Computed values

With DFT-PBEsol, we obtain for Hg3ZnSTe3 [#25] a volume per atom of 30.2 Å³/atom.

With PET-OMat-S+D3(BJ) (machine-learned potential), we obtain for SnMg4Te4Se [#8] a volume per atom of 33.1 Å³/atom.

Calculations on Sn2H7N3O2 [#2] with r2SCAN+D3(BJ) (remark: doubtful) yield a volume per atom of 11.9 Å³/atom.

With LAK, we obtain for Ga4P3N [#221] a volume per atom of 15.5 Å³/atom.

With DFT-PBEsol, we obtain for MoCr2Ge [Ama2] (-1% biaxial strain in the (010) plane) a volume per atom of 12.6 Å³/atom.

With DFT-PBEsol, we obtain for Ni8IrCoNb2 [#115] a volume per atom of 11.7 Å³/atom.

Calculations on Rh7Ti [#225] with AM05 yield a volume per atom of 13.5 Å³/atom.

With DFT-r2SCAN, we obtain for HgMg4Te5 [#166] a volume per atom of 26.9 Å³/atom.

With PET-MAD-S 1.6 (machine-learned potential), we obtain for BaHgZn2 [R3m] a volume per atom of 26.7 Å³/atom.

With DFT-PBEsol, we obtain for LiIn3As2S2 [P-4m2] a volume per atom of 25.1 Å³/atom.

With DFT-r2SCAN, we obtain for PbSr4Se5 [#139] a volume per atom of 30.7 Å³/atom.

With DFT-r2SCAN, we obtain for Sn3Si [#122] a volume per atom of 24.7 Å³/atom.